Task: estimate the LAK ΔSCF on r2SCAN geometries result for the nearest metal to an H on metal at interstitial H (charge -1) in amorphous InGaZnO₄ cooled from the melt at 270 K/ps (remark: not checked against measurements; a learned potential made the glass; without the cell's charged background, about 0.2 eV higher per unit of positive charge; some sites include a lasting rearrangement of the glass; most sites probably have a lower form).
Answer: core-level In 3d binding-energy shift (relative to its element's mean in the defect-free film, lowest of 6 sites where that is In) -0.66 eV and core-level In 3d binding-energy shift (relative to its element's mean in the defect-free film, highest of 6 sites where that is In) 0.21 eV